Calculations on monoclinic Zr6B2CS3 [#12] with PET-OMat-S (machine-learned potential) yield a mean atomic volume of 16.2 A^3/atom.

Calculations on chalcopyrite LiGaSe2 with HSE06 hybrid DFT yield a median photon energy hν for optical transitions of 6.801 eV.

With r2SCAN meta-GGA, we obtain for cubic HfZrIr6B [#216] a mass density of 18.14 g/cc, a mean nearest-neighbour distance of 2.252 angstrom, a cell length a of 8.067 angstrom, an average distance from Zr to its 12 nearest neighbors of 2.853 angstrom and an average distance from Hf to its 12 nearest neighbors of 2.853 angstrom.

Calculations on a neutral missing Br atom (site 1 of 3) in monoclinic Li3Tl2Br5 [#12] (30-atom cell) with DD-r²SCANH yield a calculated widest band gap in the vicinity of the Fermi level of 2.977 eV, a calculated highest occupied to lowest unoccupied eigenvalue gap of 1.323 eV, a total magnetization of the cell of 1 μB and a maximum local spin moment of 0.036 μB.

Calculations on the (110) surface of SrCuGe [I41md] (4.6 Å film) with r²SCAN+D3(BJ) yield an E_surf of 1.02 J/m2.

Calculations on a neutral Zn antisite on the Sn site (9-fold site) in rhombohedral Co2ZnSn4 [#166] (28-atom cell) with DFT-LDA yield a DOS near E_F (about ±0.4 eV) of 0.620 states/eV per atom.

With r2SCAN meta-GGA, we obtain for a neutral missing Zr atom (site 3 of 4) in monoclinic Hf4Zr4CN7 [#8] (48-atom cell) an avg. 1NN radial relaxation around the defect (+ outward, − inward) of 0.079 angstrom and a maximum displacement of a host atom from its unrelaxed position of 0.116 angstrom.

With SevenNet-0 (machine-learned potential), we obtain for a S substitutional on O in cubic ReO3 (1 in 24) a ΔE_sub of 3.15 eV.

Calculations on Hg substituting for Al in AgZn2AlS4 [I-42m] (1 in 4) with HISS yield a calculated widest band gap in the vicinity of the Fermi level of 2.540 eV, a calculated highest occupied to lowest unoccupied eigenvalue gap of 0.000 eV and a maximum local spin moment of 0.157 μB.

Calculations on the (10-10) hexagonal Be2Ru surface [#194] (7.5 Å film) with r²SCAN+SOC yield a WF of 4.58 eV.

Calculations on a neutral missing F atom (site 1 of 4) in tetragonal BaBr2F8 [#82] (44-atom cell, from the pure elements) with vdW-DF2 (remark: doubtful: it includes the strain energy of another functional's geometry) yield a defect formation energy of 2.27 eV.

With HSE12, we obtain for a Sr substitutional on Ba in hexagonal BaMnCO3F2 [#176] (1 in 6) a calculated widest band gap in the vicinity of the Fermi level of 6.170 eV, a calculated highest occupied to lowest unoccupied eigenvalue gap of 6.170 eV, a total magnetization of the cell of 30 μB and a maximum local spin moment of 4.368 μB.

With r2SCAN meta-GGA, we obtain for a neutral missing Al atom in rhombohedral Hf2TaAlC3 [#160] (28-atom cell) a DOS near E_F (about ±0.4 eV) of 0.306 states/eV per atom.

With PET-OMat-S (machine-learned potential), we obtain for orthorhombic Ag2In4BiSbTe4 [#21] a compression modulus of 34 GPa.

Calculations on a P substitutional on As (4-fold site) in orthorhombic LaIrRhAs2 [#67] (1 in 12) with MS1 (remark: doubtful: it includes the strain energy of another functional's geometry) yield a ΔE_sub of -0.39 eV.

Calculations on a Cu substitutional on Ge in cubic Mg2GeO4 [#227] (12.5% Cu) with r2SCAN meta-GGA yield a calculated widest band gap in the vicinity of the Fermi level of 3.161 eV and a calculated highest occupied to lowest unoccupied eigenvalue gap of 0.682 eV. Experimentally, Mg2GeO4 (spinel, Fd-3m) has an optical gap of 5.1 eV (film, spectroscopic ellipsometry).

Calculations on a Mn substitutional on Fe in tetragonal FePd6In [#123] (1 in 4) with PET-OMat-S (machine-learned potential) yield a ΔE_sub of -0.57 eV.

Calculations on Ga6P5As [C2] with HSE06 hybrid DFT yield a cell length a of 12.30 angstrom, a unit-cell edge length b of 5.500 angstrom, a cell length c of 7.779 angstrom, a mass density of 4.312 g/cc, a mean nearest-neighbour distance of 2.372 angstrom and a β (conventional cell) of 108.4 degrees.

With LDA+U, we obtain for the (010) orthorhombic BaMnF4 surface [#36] (22.6 Å film) (remark: not the ground state; doubtful: it includes the strain energy of another functional's geometry) an E_surf of 0.49 J/m2.

Calculations on a Ga substitutional on Pd (site 2 of 2) in orthorhombic Na2Pd3O4 [#71] (1 in 12) with HSE12 (remark: doubtful) yield a total magnetization of the cell of 0.500 μB and a maximum local spin moment of 0.376 μB.

Calculations on tetragonal Sc2IrPt [#123] with HSE06 hybrid DFT yield a calculated bandgap energy of 0.00 eV.

With HSE03, we obtain for the (010) monoclinic Ge9C surface [#8] (5.8 Å film) a DOS near E_F (about ±0.2 eV) of 0.266 states/eV per atom.

Calculations on the neutral N interstitial in tetragonal Ca2Cu3AlGe4 [#115] (30-atom cell) with optPBE-vdW yield a DOS near E_F (about ±0.4 eV) of 0.289 states/eV per atom.

With r2SCAN meta-GGA, we obtain for a vanadium substitutional on Ti (site 3 of 3) in trigonal TiWCN [#143] (1 in 9) a ΔE_sub of 0.60 eV.